First-principles data

gaseous Ir(CO)3, name: tricarbonyliridium; r2SCAN-D4//ωB97X-D3(BJ) (remark: not checked against measurements); vertical ionisation energy (VIE) 8.19 eV; ionization energy (adiabatic) 7.95 eV; VEA 1.96 eV; adiabatic electron affinity 2.71 eV; E(neutral) − E(anion) at the anion's equilibrium geometry 3.45 eV
gaseous BMe(OEt), name: ethoxo(methyl)boron; B2GP-PLYP-D3(BJ)//ωB97X-D3(BJ) (remark: not checked against measurements); vertical ionisation energy (VIE) 7.23 eV; ionization energy (adiabatic) 5.50 eV; adiabatic electron affinity 0.05 eV; E(neutral) − E(anion) at the anion's equilibrium geometry 0.33 eV
gaseous Ti(OtBu)3, name: tris(tert-butoxo)titanium; ωB97M-V//ωB97X-D3(BJ) (remark: not checked against measurements); vertical ionisation energy (VIE) 6.71 eV; ionization energy (adiabatic) 6.35 eV; VEA 0.03 eV; adiabatic electron affinity 0.21 eV; E(neutral) − E(anion) at the anion's equilibrium geometry 0.31 eV
gaseous SnClBr3, name: tribromochlorotin; r2SCAN-D4//ωB97X-D3(BJ) (remark: not checked against measurements); vertical ionisation energy (VIE) 10.33 eV; ionization energy (adiabatic) 10.19 eV; VEA 1.63 eV; adiabatic electron affinity 2.72 eV; E(neutral) − E(anion) at the anion's equilibrium geometry 3.52 eV
gaseous HfCpCl3, name: trichloro(cyclopentadienyl)hafnium; PBE0-D3(BJ)//ωB97X-D3(BJ) (remark: not checked against measurements); vertical ionisation energy (VIE) 9.59 eV; ionization energy (adiabatic) 9.20 eV; VEA 0.32 eV; adiabatic electron affinity 0.70 eV; E(neutral) − E(anion) at the anion's equilibrium geometry 1.16 eV
gaseous Ru(Me-amd)(CO), name: carbonyl(N,N'-dimethylacetamidinato)ruthenium; PBE0-D3(BJ)//ωB97X-D3(BJ) (remark: not checked against measurements); vertical ionisation energy (VIE) 6.69 eV; ionization energy (adiabatic) 6.42 eV; VEA 0.66 eV; adiabatic electron affinity 0.95 eV; E(neutral) − E(anion) at the anion's equilibrium geometry 1.42 eV
gaseous Ti(NEtMe), name: (ethylmethylamido)titanium; B2GP-PLYP-D3(BJ)//ωB97X-D3(BJ) (remark: not checked against measurements; a ground state's spin is unsure); vertical ionisation energy (VIE) 5.86 eV; adiabatic IP (cation undergoes rearrangement) 5.59 eV; VEA 0.53 eV; adiabatic electron affinity 0.67 eV
gaseous GaClI2, name: chlorodiiodogallium; CCSD(T)//ωB97X-D3(BJ); vertical ionisation energy (VIE) 9.85 eV
gaseous AlMe(NH2)2, name: diamido(methyl)aluminium; PBE0-D3(BJ)//ωB97X-D3(BJ); vertical ionisation energy (VIE) 8.86 eV
gaseous NiCl2(OH2), name: aquadichloronickel; B2GP-PLYP-D3(BJ)//ωB97X-D3(BJ) (remark: not checked against measurements; an electronic state is unsure); vertical ionisation energy (VIE) 10.80 eV
gaseous InMe2(SH), name: dimethyl(sulfanyl)indium; ωB97M-V//ωB97X-D3(BJ) (remark: not checked against measurements); vertical ionisation energy (VIE) 9.24 eV; ionization energy (adiabatic) 8.61 eV; adiabatic electron affinity 0.60 eV; E(neutral) − E(anion) at the anion's equilibrium geometry 1.44 eV
gaseous GeH2Cl, name: chlorogermyl radical; B2GP-PLYP-D3(BJ)//ωB97X-D3(BJ) (remark: not checked against measurements); vertical ionisation energy (VIE) 8.92 eV; ionization energy (adiabatic) 7.94 eV; VEA 1.45 eV; adiabatic electron affinity 2.25 eV; E(neutral) − E(anion) at the anion's equilibrium geometry 2.87 eV
gaseous NiCp(OH), name: (cyclopentadienyl)(hydroxo)nickel; B2GP-PLYP-D3(BJ)//ωB97X-D3(BJ) (remark: not checked against measurements); vertical ionisation energy (VIE) 8.64 eV; ionization energy (adiabatic) 8.40 eV
gaseous RhHCl, name: chlorohydridorhodium; PBE0-D3(BJ)//ωB97X-D3(BJ) (remark: not checked against measurements); vertical ionisation energy (VIE) 9.27 eV; adiabatic IP (cation undergoes rearrangement) 8.02 eV; VEA 1.50 eV; adiabatic electron affinity 2.18 eV
gaseous SiH2(NiPr2), name: (diisopropylamido)dihydridosilicon; PBE0-D3(BJ)//ωB97X-D3(BJ) (remark: not checked against measurements); vertical ionisation energy (VIE) 6.79 eV; ionization energy (adiabatic) 6.08 eV; VEA 0.22 eV; adiabatic electron affinity 1.00 eV; E(neutral) − E(anion) at the anion's equilibrium geometry 1.74 eV
gaseous RuMe(CO), name: carbonyl(methyl)ruthenium; CCSD(T)//ωB97X-D3(BJ) (remark: not checked against measurements); vertical ionisation energy (VIE) 7.66 eV; ionization energy (adiabatic) 7.55 eV; VEA 1.18 eV